DFT results

Q: What does r2SCAN give for Co8Sn [I4/mmm, no. 139]?
A: The elastic constant C11 is 315 GPa, the elastic constant C12 is 80.7 GPa, the elastic constant C13 is 147 GPa, the elastic constant C33 is 248 GPa, the elastic constant C44 is 123 GPa and the elastic constant C66 is 47.4 GPa.

Q: What does r2SCAN+U give for ordered Ba0.25Sr0.75CoO3 [P1, no. 1]?
A: The elastic constant C45 is 0.0 GPa, the elastic constant C46 is -1.6 GPa and the elastic constant C56 is 0.5 GPa.